formula & system & theory & remark & result \\
\hline
aqueous Si-O scission with F⁻ as the etching species (SiF$_3$-OSi(OH)F$_2$ cluster for SiO$_2$) & plus 3 explicit H2O, etchant conc. 1 M, proceeding associatively & LC-ωPBE-D3(BJ)/SMD//B3LYP-D4 & this method missed its lab check; no saddle was found, so a constrained structure stands in for it & Gibbs activation energy ΔG‡ of TS1 measured from the separate reactants (2 H transfers with formation of the Si-O bond, 25 °C) 16.8 kJ/mol \\
single gas-phase pair of neutral He atoms & lowest-energy state found, with respect to the isolated atoms & scalar-relativistic MP2 & the same calculation in r2SCAN missed its lab check on noble gases' repulsion below 80 eV & E$_{int}$ at R = 0.7 Å 12.99 eV; E$_{int}$ at R = 0.8 Å 8.824 eV; E$_{int}$ at R = 0.9 Å 5.951 eV; E$_{int}$ at R = 1 Å 3.986 eV; E$_{int}$ at R = 1.1 Å 2.653 eV; E$_{int}$ at R = 1.2 Å 1.755 eV \\
O interstitial in amorphous In-Ga-Zn-O (In:Ga:Zn = 1:3:2) & at a site where it rests at charge 0 as a peroxide ion, with O bonded to Zn at 2.06 Å, In at 2.16 Å, Zn at 2.17 Å, and O bonded to Zn at 1.94 Å, Zn at 1.99 Å & DD-PBE0 & a learned potential made the glass; not checked against measurements, and a related check on crystals missed; a single hole may be bound too weakly; one site in one model & (0/1-) acceptor level below the conduction band 1.56 eV; (1-/2-) double acceptor level below the conduction band 1.95 eV; (0/1-) acceptor level above the valence band 2.34 eV; (1-/2-) double acceptor level above the valence band 1.95 eV \\
monoclinic (P21/c) Hf$_{0.5}$Zr$_{0.5}$O$_2$ where Y and Ga occupy 3.12% and 3.12% of the cation sites and compensating vacancies occupy 1.56% of the O sites & fully relaxed, single Hf$_{15}$Zr$_{15}$YGaO$_{63}$ SQS & r2SCAN+rVV10 & not checked against measurements & energy relative to the polar o-phase (Pca2_1) -32.1 meV per formula unit \\